Computed values

Formula; Space group; Case; Functional; Remark; Result
cubic InAs; F-43m; shear plane (111), shear direction [1-10], remaining stresses zero; r²SCAN; this method missed its lab check; "ideal shear strength (first peak of the true stress) 4.40 GPa; ratio of the ideal strength to the shear modulus 0.194"
cubic ScAl3; Pm-3m; L12, (110)[1-10] shear, remaining stress components relaxed to zero; GGA-PBEsol; the same calculation in r2SCAN missed its lab check; ideal shear strength (first peak of the true stress) 9.59 GPa
cubic RuSi; Pm-3m; shear plane (001), shear direction [100], remaining stresses zero; RPBE; "the same calculation in r2SCAN missed its lab check; in r2SCAN an instability sets in before the peak"; ideal shear strength (first peak of the true stress) 22.0 GPa
cubic AlAs; F-43m; shear plane (110), shear direction [1-10], remaining stresses zero; GGA-PBEsol; "the same calculation in r2SCAN missed its lab check; another distortion may set in much earlier"; ideal shear strength (first peak of the true stress) 5.50 GPa
CdSe; P63mc; wurtzite structure, in shear on (0001) along [2-1-10], other stresses relaxed; HSE06 on r2SCAN geometries; the same calculation in r2SCAN missed its lab check; ideal shear strength (estimated at r2SCAN's peak strain) 2.80 GPa
TaSi2; P6222; C40 structure, in shear on (0001) along [-12-10], other stresses relaxed; GGA-PBEsol; the same calculation in r2SCAN missed its lab check; ideal shear strength (first peak of the true stress) 20.9 GPa
BAs; F-43m; in shear on (110) along [001], other stresses relaxed; HSE06 on r2SCAN geometries; the same calculation in r2SCAN missed its lab check; ideal shear strength (estimated at r2SCAN's peak strain) 32.6 GPa
tetragonal Al3Nb; I4/mmm; D0₂₂-type, [1-11] shear on (110), only the resolved shear stress nonzero; r²SCAN; this method missed its lab check; "ideal shear strength (first peak of the true stress) 16.6 GPa; ratio of the ideal strength to the shear modulus 0.159"
cubic BeSe; F-43m; shear plane (111), shear direction [11-2], remaining stresses zero; r²SCAN; "this method missed its lab check; another distortion may set in much earlier"; "ideal shear strength (first peak of the true stress) 9.63 GPa; ratio of the ideal strength to the shear modulus 0.204"
orthorhombic ZrSi2; Cmcm; C49, cell axes c < a < b, shear loading in the (010)[001] system with the other stress components held at zero; r²SCAN; this method missed its lab check; "ideal shear strength (first peak of the true stress) 15.2 GPa; ratio of the ideal strength to the shear modulus 0.138"
hexagonal TiB2; P6/mmm; AlB2-type phase, under pure shear stress on (0001) along [1-100]; GGA-PBEsol; the same calculation in r2SCAN missed its lab check; ideal shear strength (first peak of the true stress) 48.4 GPa
CuAl2; I4/mcm; C16 structure, in shear on (110) along [1-11], other stresses relaxed; GGA-PBEsol; the same calculation in r2SCAN missed its lab check; ideal shear strength (first peak of the true stress) 6.85 GPa